{"formula": "LuTeBr", "sg": "Pmmn", "xc": "G0W0 with spin-orbit coupling", "theoretical band gap Eg [eV]": 2.42}
{"formula": "Ni4CoTh", "sg": "R-3m", "xc": "r²SCAN", "theoretical band gap Eg [eV]": 0.00}